{"compound": "monoclinic HfO2", "space_group": "P21/c", "system": "Si on Hf's site next to interstitial Cu, charge +2, spin 1/2, about C1 symmetry, nucleus: Cu with 5 O at 1.91 to 2.24 Å, 1 Si at 2.52 Å and 1 Hf at 2.74 Å, part of the defect and with the most spin", "method": "DD-PBE0 on HSE06 geometries", "remark": "not checked against measurements", "⁶³Cu quadrupole coupling constant C_Q [MHz]": 61.6}